Calculated properties

According to r2SCAN, AlKSi3O8 (space group P-1, #2) has a net spin moment of 0.0 μB/atom.